Computed values

compound & symmetry & case & theory & CBM depth below vacuum [eV] \\
\hline
tetragonal Cs2MgCl4(001) & I4/mmm & 8.4 Å thin film & rev-vdW-DF2 & 1.41 \\